NbTi3Se6Te2 (P3m1)
functional: rev-vdW-DF2
calculated band gap: 0.00 eV

KIrSe2 (R-3m), on the lattice of KIrS2
functional: evGW@r²SCAN
calculated band gap: 2.07 eV

Sb8Se9 (#166), ε_biax = +1% in the (0001) plane
functional: DFT-HSE06
calculated band gap: 0.00 eV

Rb2TiClBr5 (#107)
functional: vdW-DF
calculated band gap: 1.38 eV

NiSe2 (nickel diselenide) (#12), +3.6% (001) biaxial strain, out-of-plane dimension fixed
functional: BLYP
calculated band gap: 0.00 eV

In4GeSb2Te (#121)
functional: DFT-HSE06
calculated band gap: 0.30 eV

Ge2Bi2Te5 (#8), ε_biax = +1.6% in the (100) plane
functional: DFT-HSE06
calculated band gap: 0.42 eV

ordered GeSe0.5Te0.5 (#8), ε_biax = +1.5% in the (001) plane
functional: DFT-r2SCAN
calculated band gap: 0.47 eV

SnSbF5 (#1)
functional: DFT-HSE06
calculated band gap: 4.90 eV

NiPtO4 (#164), uniaxially strained by -2% along [0001]
functional: DFT-HSE06
calculated band gap: 1.24 eV

Mg3Zn3S4Se2 (#156), uniaxially strained by +2% along [1-100]
functional: DFT (LDA)
calculated band gap: 1.89 eV

BaCd2 (#74)
functional: DFT-HSE06
calculated band gap: 0.00 eV

CuPN2 (I-42d), +1.6% biaxial strain in the (100) plane, other dimensions held
functional: DD-PBE0
calculated band gap: 3.25 eV

K3WO4F (#215)
functional: HSEsol
calculated band gap: 6.26 eV

CrPt4NiP (#123)
functional: DFT-PBEsol
calculated band gap: 0.00 eV

Ta2FeSi2 (#127)
functional: DFT-HSE06
calculated band gap: 0.00 eV